Simulation summary

According to PBEsol, with HSE06's band energies, CuAu-ordered CuAlSe2 (P-4m2, tetragonal) (carriers: electrons) has an electron mobility along the highest-mobility axis (full matrix elements) of 1100 cm²/Vs, a μn in the basal plane of a hexagonal, trigonal or tetragonal structure of 1100 cm²/Vs, a μe ∥ c in a uniaxial crystal of 1100 cm²/Vs, a μ(m*_DOS/m0)^(3/2) for electrons of 82 cm²/Vs, an electron transport relaxation time τe of 120 fs and an abs(S) at ne = 10¹⁸ cm⁻³ (same model) of 230 uV/K.

According to DFT (r2SCAN), the Sc-Fe compound Sc2Fe (P-1, triclinic) (remark: the magnetic order is undecided) has a total magnetic moment per atom of 0.00 μ_B/atom.

According to DFT-PBEsol, cobalt nickel gallium germanide (CoNi2Ga2Ge) (Amm2, orthorhombic) has a mean atomic volume of 13.6 A^3/atom.

At the DFT (r2SCAN) level, Tb2MgNi6Al9 (P6/mmm) shows a crystal density of 5.64 g/cm³, a decomposition energy ΔEd (compound minus competing phases) of -7 meV atom⁻¹ and a total DOS at the Fermi energy of 0.37 per eV per atom.

At the DFT-PBEsol level, the (110) face of rhodium palladium phosphide (RhPdP) (F-43m, cubic) shows a surface energy σ of 1.33 J/m2.

At the DFT (r2SCAN) level, CsIO3 (I4cm, tetragonal) shows a heat of formation of -1.02 eV/atom. Experimentally, CsIO3 (phase not stated) has a formation enthalpy of -526.3 kJ/mol (298 K).

According to hybrid DFT (HSE06), magnesium beryllium sulfide (MgBe2S3) (R3m, rhombohedral) has a mean atomic volume of 16.0 A^3/atom.

According to r2SCAN+U, VBO4 (P2/c, monoclinic) has a crystal density of 2.94 g/cm³ and a decomposition energy ΔEd (compound minus competing phases) of 10 meV atom⁻¹.

At the r2SCAN+U level, NiSnO3 (R3c) shows a compression modulus of 195 GPa.

At the r2SCAN+rVV10 level, Th(CN2)2 (Fddd, orthorhombic) shows a mean atomic volume of 13.0 A^3/atom.

At the r2SCAN+rVV10 level, the (01-12) face of calcium magnesium telluride (Ca2MgTe3) (P-3m1, trigonal) shows a surface energy σ of 0.43 J/m2.

According to DFT (r2SCAN), lanthanum aluminum oxide (LaAl3O6) (C2/m, monoclinic) has a crystal density of 4.45 g/cm³, a decomposition energy ΔEd (compound minus competing phases) of 89 meV atom⁻¹ and a cohesive energy per atom of 6.55 eV/atom.

At the r2SCAN+rVV10 level, BiSnSe2 (R-3m) shows a plasma energy along the a direction of 6.77 eV, an ωp,b of 6.77 eV, an intraband plasma frequency for c-axis polarisation of 4.51 eV and an ωp (maximum over directions) of 6.77 eV.

At the AMSET without the carriers' screening of phonons (r2SCAN's bands fitted to HSE06's, with spin-orbit coupling) level, thorium cobalt antimonide (ThCoSb) (F-43m, cubic) (temperature: 900, bands: hse06, carriers: holes, doping: 19) shows a thermoelectric power from AMSET for 10¹⁹ holes/cm³ at 900 K of 590 uV/K, a (S²σ)_max for hole doping (AMSET, T = 900 K) of 63.9 μW/(cm K²), a (S²σ)_max for hole doping along the highest-PF axis (AMSET, T = 900 K) of 63.9 μW/(cm K²), a p-type power factor anisotropy at 900 K (AMSET, best-axis peak over worst-axis value at the same doping) of 1.0 and a p-type zT_max at 900 K for an assumed κ_lat of 2.39.

According to DFT (r2SCAN), the Y-Au-Al compound Y4AuAl12 (Im-3m, cubic) has a crystal density of 4.49 g/cm³, a decomposition energy ΔEd (compound minus competing phases) of 20 meV atom⁻¹, a cohesive energy per atom of 4.21 eV/atom and a total DOS at the Fermi energy of 0.31 per eV per atom.

At the r2SCAN+rVV10 level, ordered Ga0.5Al0.5Bi (I-42d, tetragonal) shows a heat of formation of 0.02 eV/atom.

At the r2SCAN+U level, MoBO4 (I41/amd, tetragonal) shows a crystal density of 5.33 g/cm³ and a decomposition energy ΔEd (compound minus competing phases) of 40 meV atom⁻¹.

At the Boltzmann equation in PET-MAD, on a structure that the potential relaxed and DFT didn't level, sodium scandium sulfide (NaScS2) (P-3m1, trigonal) (temperature: 300, grain: 20) shows a κC/(κP + κC) at room temperature (phonon BTE, ML potential) of 2.09 %, a four-phonon scattering rate normalized to the total rate for heat-carrying phonons at room temperature (BTE with MLP force constants) of 11.5 %, a phonon mean free path at which the normalized cumulative κL reaches 0.5 (BTE with an MLFF, T = 300 K) of 13.6 nm, a κL along a at room temperature (MLIP, BTE) of 8.07 W/m·K, a MLIP-BTE κl ∥ b at room temperature of 8.07 W/m·K and a phonon thermal conductivity along the c axis at room temperature from the BTE with an ML potential of 2.82 W/m·K.

According to DFT (r2SCAN), lutetium molybdenum oxide (Lu2MoO6) (C2/c, monoclinic) has a lattice contribution to the thermal conductivity at room temperature, maximized over direction (Boltzmann equation, r2SCAN functional) of 3.18 W/m·K.

At the r2SCAN+U level, lutetium copper iron oxide (Lu2Cu3FeO6) (C2/m, monoclinic) shows a largest local moment of 4.03 μ_B, a saturation magnetic polarisation Js of 0.00 T and an energy gain of the FM state over the most stable alternative spin configuration of -3 meV per magnetic atom.

According to DFT (r2SCAN), the (310) face of dysprosium aluminum tungsten oxide (DyAlWO6) (Pna21, orthorhombic) (remark: 4f levels left out) has an ionization energy of 6.86 eV.

At the r2SCAN+U level, Li5Cu3Ti3GeO12 (P-1, triclinic) shows a crystal density of 4.44 g/cm³ and a decomposition energy ΔEd (compound minus competing phases) of 10 meV atom⁻¹.

At the hybrid DFT (HSE06) level, HfP2O7 (P21) shows a calculated bandgap of 7.34 eV.

At the DFT (r2SCAN) level, Ca4YScN4 (R3m) shows a crystal density of 2.88 g/cm³, a decomposition energy ΔEd (compound minus competing phases) of 150 meV atom⁻¹, a cohesive energy per atom of 4.78 eV/atom and a total DOS at the Fermi energy of 0.16 per eV per atom.

According to DFT (r2SCAN), the (001) face of lithium calcium niobium oxide (Li2CaNb4O8) (P2/m, monoclinic) (remark: may be polar) has a surface energy σ of 2.08 J/m2.

According to DFT (r2SCAN), WC-type NbN has a hyperbolic bandwidth of 0.00 eV, a chroma C* of 2, a L* of 72, a color coordinate a* of 0.00, a color coordinate b* of -2 and a flat-surface solar absorptance of 57 %.

At the DFT-PBEsol level, magnesium titanium nitride (MgTi4N5) (I4/m, tetragonal) shows a crystal density of 5.08 g/cm³, a decomposition energy ΔEd (compound minus competing phases) of -1 meV atom⁻¹ and a total DOS at the Fermi energy of 0.27 per eV per atom.

According to DFT (r2SCAN), strontium bismuth telluride (Sr4Bi2Te) (I-42d, tetragonal) has a total magnetic moment per atom of 0.00 μ_B/atom.

At the DFT (r2SCAN) level, Ta12C7N (R3, rhombohedral) shows a heat of formation of -0.70 eV/atom.

According to hybrid DFT (HSE06), Bi6O6TeBr4 (R-3m, rhombohedral) has a heat of formation of -0.90 eV/atom.

According to Boltzmann equation in r2SCAN+rVV10, K3Nd4InTe8 (R-3m) (temperature: 500) has a direction-averaged lattice contribution to the thermal conductivity at 500 K from Boltzmann transport theory at the r2SCAN level of 0.81 W/m·K, a lattice contribution to the thermal conductivity along the least conducting axis at 500 K, calculated by solving the BTE with the r²SCAN functional of 0.63 W/m·K, a max-to-min anisotropy ratio of the phonon thermal conductivity at 500 K from r²SCAN BTE calculations of 1.41 and a r2SCAN Boltzmann-equation mean phonon linewidth relative to frequency at 500 K of 5.48 %.

According to hybrid DFT (HSE06), ilmenite-type MgSnO3 has a highest principal lattice thermal conductivity at room temperature from the Peierls–Boltzmann equation with the HSE06 hybrid functional of 13.26 W/m·K.